## OSG network (SiCOH) of composition Si₂₂C₂₂O₃₃H₆₆ with as many CH3 groups as silicon atoms, reaction Si-CH3 + CH3OH → Si-OCH3 + CH4 of one molecule with one Si-CH3 bond, for one representative 1.84 Å Si–C bond, attacked Si coordinated by 3 O and 1 C, leaving C by 3 H and 1 Si, at 110°, 111° and 113° to the breaking bond
rev-vdW-DF2 on r2SCAN+rVV10 geometries results
remark: barely checked against measurements; the glass is a bond-switching model; probably about 0.2 eV too low, to judge by coupled cluster on molecules
energy of the activated complex relative to the free gas and the bare glass: 1.91 eV
reaction barrier measured from the molecule's most stable state beside the bond: 2.04 eV

## dissociation of adsorbed SiBrN(CH₃)₂ into adsorbed N(CH₃)₂ and SiBr on the Si-terminated Mo₅Si₃(110) surface
rev-vdW-DF2 results
remark: this method missed its lab check
intrinsic activation energy of the surface step, from the adsorbed reactant: 0.89 eV

## clean W(110), band of the C-H stretch of CH bonded to two C and W (the highest in wavenumber of 3 such; 2 modes per cell) at the reacting site after the step aniline → NHPh* + H* (aniline dissociates at a bond to H), 1.1 nm² supercell
PBEsol results
remark: the product may have lower forms
average bond length for the stretching mode: 1.095 Å

## tetragonal Ru₂Al₃ [I4/mmm, no. 139], freestanding 0.36 nm (101) film, 6-layer slab, Al-terminated on both sides, outermost Al–Al interlayer spacing 0.58 Å before relaxation
r²SCAN results
remark: this method missed its lab check on elements' work functions; partly reconstructed from the ideal cut
Φ: 3.76 eV

## perovskite BaTiO3 with 4 Pb for Ba in 8 formula units, one quasi-random cell, stress-free, space group P42mc, pseudocubic axes a ≤ b ≤ c
r2SCAN+rVV10 results
remark: this method missed its lab check; the cell is polar, so this may be a frozen ferroelectric's response
a-axis soft-mode frequency: 85 cm-1
soft phonon frequency for polarization along b: 85 cm-1
soft TO mode frequency for E ∥ c: 86 cm-1
soft-mode share of the a-axis lattice permittivity: 0.14
soft-mode fraction of the ionic dielectric constant along b: 0.14
soft-mode fraction of the ionic dielectric constant along c: 0.14

## amorphous In-Ga-Zn oxide (In:Ga:Zn = 3:1:2), Ga atom (neighbours O at 1.86, 1.91, 1.98 and 2.13 Å; H at 1.66 Å; nearest metal Zn at 3.15 Å; 1.66 Å from the defect) at an O vacancy holding two H (charge 0; as two H on metals; the missing O was bonded to 2 In, 1 Ga and 1 Zn; nearest metals In at 2.0 Å, In at 2.2 Å, Ga at 2.3 Å, Zn at 2.8 Å and Ga at 3.3 Å)
r2SCAN ΔSCF results
remark: not checked against measurements; a learned potential made the glass; includes a lasting rearrangement of the glass
gallium 2p core-level binding energy minus its mean value in the film without defects: 0.05 eV

## intermediate in the aqueous cleavage of the Si-O bond of Si(OH)3-OAl(OH)3⁻ (a cluster model of a silicate of Al) by acid hydrolysis with H3O⁺, 3 further explicit waters, etchant at 1 mol/L, associative path; at this point: adduct
B3LYP-D4/C-PCM results
Si-O bond distance (bond to the leaving group): 1.779 Å

## SiO₂/Si(111), Si atom (bonded to 2 O at 1.59 Å and 1 Si at 2.31 Å; 0.0 Å from the defect's centre; 1.2 Å into the amorphous SiO2 from the interface) at a Si dangling bond (backed by two O and one Si) (charge +1; 1.2 Å into the amorphous SiO2 from the interface) in a stack
HSE06 results
remark: one small model of the interface
IAO atomic charge of silicon in the electronic ground state: 1.38 e

## hexagonal Ru [P6₃/mmc, no. 194], Al-P complex formed by replacing two Ru atoms with one Al and one P, separated by 5.00 Å in a supercell with 96 lattice sites, nominal site-to-site distance 5.06 Å, 1 host atom adjacent to both
RPBE on rescaled r2SCAN geometries results
remark: the same calculation in r2SCAN missed its lab check on indium's pairs in Cu and Ag; the interaction reaches far, so further shells and periodic images may matter
binding energy (positive for attraction): 0.088 eV

## otherwise clean InAs(001)-β2(2×4) surface, reaction AsH3(g) + Cl* → AsH2* + HCl(g) (exchange with a surface group; the molecule's H atom bonds to the surface group's Cl atom, and the rest of the molecule stays on the surface) at a surface In atom at the trench's edge, with an H-terminated As neighbour, 2.96 nm² supercell
transition-state theory on RPBE//r2SCAN+rVV10 results
remark: not checked against measurements; the barrier may be largely the molecule's release from another site
log10(rate/s⁻¹) per free site from the gas at 1 Torr, 400 °C: -8.5
log10(rate/s⁻¹) per free site from the gas at 1 Torr, 550 °C: -6.4
log10(rate/s⁻¹) per free site from the gas at 1 Torr, 700 °C: -4.9

## freestanding (101)-oriented tetragonal HfO₂ (P42/nmc) thin film with a thickness of 6 cation layers, indexed with a = 3.6 Å, b = 3.6 Å, c = 5.2 Å, no adsorbates, In-doped in the first cation layer, 2 In on Hf sites and 1 O vacancy per 45 Å² cell
r2SCAN on r2SCAN+rVV10 geometries results
remark: the same calculation in r2SCAN+rVV10 missed its lab check; includes the doped film's leaving its phase; the doped film is only metastable with the dopants in the middle; includes a rearrangement of a face with the dopants in the middle
E(In at site) − E(In at mid-film), negative if favorable: -1.117 eV per In

## monoclinic HfO₂, Y–Li defect pair (Y_Hf–Liᵢ), charge +1, spin 1/2, about C1 symmetry, nucleus: O with 3 Hf at 2.03 to 2.18 Å, 2.75 Å from the atom with the most spin
r2SCAN on HSE06 geometries results
remark: a lower, rearranged state exists; the sign means little, as η is near 1
¹⁷O NQCC: -1.54 MHz

## OH-terminated α-cristobalite SiO₂(101) with 4.9 single Si-OH groups per nm², band of the C-C stretch of CH bonded to two C and Ru (mixed with the skeletal bend at CH bonded to two C and Ru; bend of CH bonded to two C and Ru; the lower in wavenumber of 2 such; one mode per cell) at the reacting site after the step Ru(chd)(CO)3 → Ru(chd)(CO)2* + CO (chd = 1,3-cyclohexadiene), 1.6 nm² supercell
r2SCAN+rVV10 results
remark: the product may have lower forms
average bond length for the stretching mode: 1.429 Å
bond-parallel Cartesian force constant k_∥ between the two bonded atoms: 28.4 eV/Å²
proportion of the band due to the named motion: 28 %

## amorphous indium gallium zinc oxide with an atomic ratio of In:Ga:Zn = 1:3:6, Zn atom (bonded to 4 O; 2.59 Å from the defect) at interstitial H (charge +1; as a hydroxyl; nearest metals Zn at 2.5 Å, Zn at 2.5 Å, Zn at 2.6 Å, Ga at 3.1 Å and In at 3.6 Å)
r²SCAN results
remark: not checked against measurements; a learned potential made the glass; includes a lasting rearrangement of the glass; without the cell's charged background, about 0.2 eV higher per unit of positive charge; with the core hole its sign may differ
initial-state chemical shift of the Zn 1s binding energy from its mean in the defect-free film: 0.02 eV
initial-state ΔBE(Zn 1s) vs. the same atom without the defect: -0.04 eV

## amorphous indium gallium zinc oxide with an atomic ratio of In:Ga:Zn = 4:2:3, O vacancy (charge +2)
r²SCAN results
remark: not checked against measurements; a learned potential made the glass; without the cell's charged background, about 0.2 eV higher per unit of positive charge; with the core hole its sign may differ; some sites aren't minima in HSE06; some sites include a lasting rearrangement of the glass
ΔBE(O 1s) (initial state, with defect minus without for the same atoms, mean over O at r ≤ 4 Å from the defect, 24-site average): 0.18 eV
lowest of 24 per-site averages of the initial-state O 1s XPS binding energy shift for oxygen within 4 Å of the defect, with respect to the same atoms in its absence: -0.04 eV
initial-state O 1s ⟨E_B(with defect) − E_B(without defect)⟩ over the same O atoms within 4 Å of the defect (maximum of 24 sites): 0.37 eV

## Ir(111) slab with a p(2×2) array of O adatoms in threefold fcc positions (¼ monolayer), Cl atom (bonded to 3 Ir of the surface) of reacted MoOCl4 (split into Cl3MoO (on Ir and O) and Cl (on Ir)), coverage 0.98 × 10¹⁴ cm⁻²
PBEsol ΔSCF on r2SCAN+rVV10 geometries results
remark: its lab check passed, but had no case like this; other products may be lower
Cl 2p3/2 BE (vs. E_F, one-point calibration to experiment): 198.67 eV